{"formula": "beta-RbCuC2(110) surface", "case": "9.5 Å thin film", "xc": "DFT-PBEsol", "E_vac − E_VBM [eV]": 4.44}
{"formula": "LaZrSbO6", "sg": "P312", "case": "(11-20) surface, 5.4 Å film", "xc": "HSE12s", "E_vac − E_VBM [eV]": 7.88}
{"formula": "monoclinic Pb3SSeTe(100) surface", "sg": "C2/m, #12", "case": "19.5 Å thin film", "xc": "HISS", "E_vac − E_VBM [eV]": 4.86}
{"formula": "monoclinic Ga5P2As2Sb(100) surface", "sg": "C2, #5", "case": "13.4 Å thin film", "xc": "PBEsol+D3(BJ)", "E_vac − E_VBM [eV]": 4.70}
{"formula": "BaCu2HfSe4", "sg": "I222", "case": "(100) surface, 12.6 Å film", "xc": "DFT-PBEsol", "E_vac − E_VBM [eV]": 5.16}
{"formula": "rhombohedral Rb2O(11-20) surface", "sg": "R-3m, #166", "case": "6.3 Å thin film", "xc": "MGGAC", "remark": "doubtful: the cells may differ in a second way, such as a distortion that only some of them made, so their differences needn't come from the stated change", "E_vac − E_VBM [eV]": 1.83}
{"formula": "orthorhombic RbAgH2Br4(010) surface", "sg": "I222, #23", "case": "12.1 Å thin film", "xc": "DFT (LDA)", "E_vac − E_VBM [eV]": 6.08}
{"formula": "orthorhombic Ba2HfOS3(010) surface", "sg": "Immm, #71", "case": "7.5 Å thin film", "xc": "DFT-r2SCAN", "E_vac − E_VBM [eV]": 3.98}